First-principles data

| Compound | Symmetry | Case | Functional | Electron affinity χ [eV] |
|---|---|---|---|---|
| AuGaSe2 | P4_2/m, #84 | (101) surface, film thickness 17.6 Å | HSE06 | 3.55 |
| tetragonal CsAgCl2 | - | (001) surface, film thickness 9.7 Å | r2SCAN | 2.50 |